decomposition of surface-bound NHN to surface-bound NH and nitrogen adatom on Mo(111) by harmonic transition-state theory on r²SCAN+rVV10//rev-vdW-DF2 (remark: the same calculation in rev-vdW-DF2 missed its lab check on barriers) -> log10(kf/s⁻¹) at 200 °C 12.1, log10(kf/s⁻¹) at 300 °C 12.2, log10(kf/s⁻¹) at 400 °C 12.4, 300 °C reverse rate constant per site at unit coverages, log10(k/s⁻¹) -5.8